Calculations on S substituting for P in W2Fe3P (P63/mmc) (1 in 6) with PBEsol+DMFT yield a highest long-lived on-site d-electron moment in the paramagnetic (PM) phase of 0.488 Bohr magnetons and a maximum equal-time d-shell moment of 1.794 Bohr magnetons.
Calculations on the (110) face of rock-salt ScSe (15.3 Å slab) with HSE06 yield a work function φ of 3.06 eV.